Q: What does hybrid DFT (HSE06) give for Al on Si's site next to Si on N's site in β-Si3N4 (space group P63/m) (on the N site with 3 Si neighbours at a mean 1.73 Å, net spin 0 μB at charge +2 and 1 μB at charge +1) (remark: it has rearranged away from the named sites; one charge is never the lowest (negative U); such values missed their lab check)?
A: The reorganisation energy λ for q = +2, starting at the q = +1 equilibrium geometry is 1.71 eV, the Huang–Rhys factor S for relaxation in charge state +2 from the geometry of charge state +1 is 40, the effective mode energy in charge state +2, one-dimensional +2/+1 configuration coordinate is 39 meV, the reorganisation energy λ for q = +1, starting at the q = +2 equilibrium geometry is 1.55 eV, the Huang–Rhys factor S for relaxation in charge state +1 from the geometry of charge state +2 is 50 and the effective mode energy in charge state +1, one-dimensional +2/+1 configuration coordinate is 28 meV.

Task: estimate the transition-state theory with Eckart tunneling on ωB97M-V//ωB97X-D3(BJ) result for the gas-phase reaction Al(CH3)3 + SiCl(OSiH3)3 → Al(CH3)2Cl + Si(CH3)(OSiH3)3 (second reactant: a molecular model of a chloride; surface modeled: silica) (remark: not checked against measurements).
Answer: log10 rate constant (cm3 molecule-1 s-1, 100 °C, high-P limit) -27.2, log10 rate constant (cm3 molecule-1 s-1, 200 °C, high-P limit) -24.8, log10 rate constant (cm3 molecule-1 s-1, 300 °C, high-P limit) -23.3 and log10 rate constant (cm3 molecule-1 s-1, 400 °C, high-P limit) -22.1

Task: estimate the transition-state theory on RPBE//r2SCAN+rVV10 result for the reaction NH3 → NH2* + H* (dissociative adsorption) on TiN(100) clean surface (surface cell area 1.16 nm²) (remark: r2SCAN+rVV10 missed its lab check on barriers; its electronic state is in doubt).
Answer: log₁₀ of the rate of crossing the barrier from the gas, per free site, in s⁻¹, at p = 1 Torr and T = 200 °C -4.9, log₁₀ of the rate of crossing the barrier from the gas, per free site, in s⁻¹, at p = 1 Torr and T = 300 °C -3.6, log₁₀ of the rate of crossing the barrier from the gas, per free site, in s⁻¹, at p = 1 Torr and T = 400 °C -2.7, log10 k (s⁻¹) for barrier crossing from the adsorbed state, 100 °C -0.9, log10 k (s⁻¹) for barrier crossing from the adsorbed state, 200 °C 1.8 and log10 k (s⁻¹) for barrier crossing from the adsorbed state, 300 °C 3.6

Task: estimate the rev-vdW-DF2 result for the carbon-depositing step CHCC* → CHC* + C* on mixed hafnium/nitrogen-terminated HfN(100) (remark: the barrier may be too low, as DFT didn't follow the whole path; a much lower path may exist).
Answer: d_TS(C–C) of the breaking bond 2.15 Å, magnitude of the TS imaginary frequency with the slab atoms held fixed 171 cm⁻¹, Bader charge on the adsorbate in the transition state (net) -1.67 e and E_ZPE(TS) − E_ZPE(IS) -0.06 eV